Simulation summary

Task: estimate the HISS + one-dimensional multiphonon theory with HSE06 coupling result for S$_\text{Si}$ in 4H-SiC (on the quasi-cubic site of Si, net spin 0 μB at charge 0 and 1 μB at charge -1, in a metastable form at charge 0) (remark: such values missed their lab check badly, and real capture can be far faster).
Answer: direct non-radiative multiphonon capture cross-section for electrons at 300 K, defect initially in charge state 0 1.4e-14 cm²

Q: What does r2SCAN + one-dimensional multiphonon theory with HSE06 coupling give for Ir on Si's site in β-Si3N4 (space group P63/m) (net spin 0 μB at charge +1 and 1 μB at charge 0) (remark: depends on where the coupling is taken; such values missed their lab check badly, and real capture can be far faster)?
A: The σ$_p$ (direct multiphonon, 300 K, q = 0) is 1.8e-16 cm².

Task: estimate the HSE06 + one-dimensional multiphonon theory result for P on Hf's site in monoclinic HfO2 (space group P21/c) (net spin 0 μB at charge +1 and 1 μB at charge 0, in a metastable form at charge +1) (remark: one charge is never the lowest (negative U); the carrier changes its orbital on the way; one vibration describes it poorly; from an extrapolated curve; other routes probably dominate; such values missed their lab check badly, and real capture can be far faster).
Answer: direct non-radiative multiphonon capture cross-section for electrons at 300 K, defect initially in charge state +1 3.1e-16 cm², direct non-radiative multiphonon capture cross-section for electrons at 150 K, defect initially in charge state +1 5.7e-17 cm², direct non-radiative multiphonon capture cross-section for electrons at 450 K, defect initially in charge state +1 1e-15 cm², electron capture coefficient C$_n$ at 300 K by direct multiphonon capture, initial charge state +1 2.9e-09 cm³/s and E$_a$ of the electron capture cross section around 300 K, defect initially in charge state +1 0.08 eV

Q: What does HSE06 + one-dimensional multiphonon theory give for the (V$_\text{O}$–V$_\text{In}$) defect complex in InGaZnO$_4$ (indium gallium zinc oxide) (space group P2/m, No. 10) (with its cations ordered, on the In site with 6 O neighbours at a mean 2.19 Å and the O site with 3 In + 1 Zn neighbours at a mean 2.12 Å, net spin 1 μB at charge 0 and 0 μB at charge -1) (remark: from an extrapolated curve; near or past the s-wave limit, so it only shows fast capture; such values missed their lab check badly, and real capture can be far faster)?
A: The σ$_p$ (direct multiphonon, 300 K, q = -1) is 1.4e-13 cm², the σ$_p$ (direct multiphonon, 150 K, q = -1) is 3.1e-13 cm², the σ$_p$ (direct multiphonon, 450 K, q = -1) is 8.1e-14 cm², the hole capture coefficient C$_p$ at 300 K by direct multiphonon capture, initial charge state -1 is 1.1e-06 cm³/s and the E$_a$ of the hole-capture cross-section σ$_p$(T) around 300 K (initial charge state q = -1) is -0.03 eV.

Task: estimate the r2SCAN + one-dimensional multiphonon theory with HSE06 coupling result for Ir$_\text{i}$ in diamond cubic Si (net spin 0 μB at charge +1 and 1 μB at charge 0) (remark: the spin is unsure; such values missed their lab check badly, and real capture can be far faster).
Answer: σ$_p$ (direct multiphonon, 300 K, q = 0) 4.9e-14 cm²

Q: What does DD-r2SCAN + one-dimensional multiphonon theory with HSE06 coupling give for V$_\text{O}$ in monoclinic ZrO$_2$ (space group P2$_1$/c, No. 14) (on the O site with 4 Zr neighbours at a mean 2.21 Å, net spin 0 μB at charge 0 and 1 μB at charge -1) (remark: from an extrapolated curve; near or past the s-wave limit, so it only shows fast capture; such values missed their lab check badly, and real capture can be far faster)?
A: The direct non-radiative multiphonon capture cross-section for electrons at 300 K, defect initially in charge state 0 is 3.2e-14 cm².

Task: estimate the HSE06 + one-dimensional multiphonon theory result for Pb$_\text{Ga}$ in wurtzite GaN (net spin 0 μB at charge +1 and 1 μB at charge 0) (remark: from an extrapolated curve; near or past the s-wave limit, so it only shows fast capture; such values missed their lab check badly, and real capture can be far faster).
Answer: direct non-radiative multiphonon capture cross-section for electrons at 300 K, defect initially in charge state +1 1.4e-12 cm², direct non-radiative multiphonon capture cross-section for electrons at 150 K, defect initially in charge state +1 2.9e-12 cm², direct non-radiative multiphonon capture cross-section for electrons at 450 K, defect initially in charge state +1 8.4e-13 cm², electron capture coefficient C$_n$ at 300 K by direct multiphonon capture, initial charge state +1 3.6e-05 cm³/s and E$_a$ of the electron capture cross section around 300 K, defect initially in charge state +1 -0.03 eV

Q: What does HSE06 + one-dimensional multiphonon theory give for the (V$_\text{O}$–Hf$_\text{Si}$) defect complex in alpha-quartz SiO$_2$ (net spin 0 μB at charge 0 and 1 μB at charge -1) (remark: the same atoms are lower as another defect; such values missed their lab check badly, and real capture can be far faster)?
A: The direct non-radiative multiphonon capture cross-section for electrons at 300 K, defect initially in charge state 0 is 4e-15 cm², the direct non-radiative multiphonon capture cross-section for electrons at 150 K, defect initially in charge state 0 is 6.1e-15 cm², the direct non-radiative multiphonon capture cross-section for electrons at 450 K, defect initially in charge state 0 is 3.1e-15 cm², the electron capture coefficient C$_n$ at 300 K by direct multiphonon capture, initial charge state 0 is 6.7e-08 cm³/s and the E$_a$ of the electron capture cross section around 300 K, defect initially in charge state 0 is -0.02 eV.

Q: What does r2SCAN + one-dimensional multiphonon theory with HSE06 coupling give for Sb$_\text{Al}$ in α-Al$_2$O$_3$ (net spin 1 μB at charge +1 and 0 μB at charge 0) (remark: one charge is never the lowest (negative U); such values missed their lab check badly, and real capture can be far faster)?
A: The σ$_p$ (direct multiphonon, 300 K, q = 0) is 2.5e-21 cm².

Q: What does HISS + one-dimensional multiphonon theory with HSE06 coupling give for a vacancy of O in hexagonal La2O3 (space group P-3m1) (on the O site with 6 La neighbours at a mean 2.73 Å, net spin 0 μB at charge 0 and 1 μB at charge -1) (remark: one charge is never the lowest (negative U); from an extrapolated curve; such values missed their lab check badly, and real capture can be far faster)?
A: The direct non-radiative multiphonon capture cross-section for electrons at 300 K, defect initially in charge state 0 is 8.6e-17 cm².

Q: What does DD-r2SCAN + one-dimensional multiphonon theory with HSE06 coupling give for Ga$_\text{i}$ in beta-Ga$_2$O$_3$ (space group C2/m, No. 12) (net spin 0 μB at charge +3 and 1 μB at charge +2) (remark: one charge is never the lowest (negative U); from an extrapolated curve; near or past the s-wave limit, so it only shows fast capture; such values missed their lab check badly, and real capture can be far faster)?
A: The direct non-radiative multiphonon capture cross-section for electrons at 300 K, defect initially in charge state +3 is 1.6e-11 cm².